## Ag₂AlF₆Na in Fm3̄m, #225, pressurized to 6 GPa
r²SCAN results
remark: doubtful: two programs disagree under PBEsol
hole effective mass (harmonic mean over directions): 2.870 mₑ

## rutile SnO2 in P42/mnm, +1.6% uniaxial strain along [110]
PBEsol results
calculated band gap Eg: 0.9 eV
lab value: unstrained SnO2 (rutile, P42/mnm): band gap 3.5 eV

## CdN₃VZn in Cm, #8
r²SCAN results
strong optical absorption onset E_onset at 10 μm⁻¹: 2.273 eV
reflectivity R(λ = 589 nm): 32.12 %
index of refraction at 589 nm: 3.599
extinction coefficient at 589 nm: 0.239
index of refraction at 193 nm: 1.768
extinction coefficient at 193 nm: 1.843

## AsHgInSe in R3m, #160, +3.38% [11̄00]/[112̄0] shear strain
LDA results
calculated band gap Eg: 0.0 eV

## Co2NiGa in P4/mmm, on the lattice of Pt2NiGa
r²SCAN results
calculated band gap Eg: 0.0 eV

## IOPu in P4/nmm, #129
r2SCAN+D3(BJ) results
net magnetic moment μ: 1.7 μB/atom

## C₆CrV₂ in P6/mmm, #191, using the V₂CrB₆ cell parameters
LDA results
density of states within about 0.2 eV of the Fermi energy: 0.893 states/eV per atom
maximum local spin moment: 0.000 μB

## MgHgS2 in Cm, -1% biaxial strain in the (001) plane
LDA results
calculated band gap Eg: 1.2 eV

## Zr4S6SeTe in P3m1
SCAN+rVV10 results
density of states within about 0.4 eV of the Fermi energy: 0.233 states/eV per atom

## NbPd₃Zn₂ in P4/mmm, #123
BEEF-vdW results
ΔHf: -0.5 eV/atom

## CdFe₄Ta in F4̄3m, #216
PBEsol results
lowest optical-branch frequency at the BZ center (negative for an imaginary mode): 147.8 cm^-1

## Cs₂IN₃ in P4/mbm, #127
SevenNet-0 (machine-learned potential) results
remark: without LO-TO splitting
highest-frequency Γ mode without LO–TO splitting: 2077 cm^-1